Computed values

Be3As2 (Ia-3) was studied in r2SCAN, where its density equals 3.95 g/cm3, its ΔE vs. competing phases equals 31 meV per atom and its cohesive energy equals 3.57 eV/atom.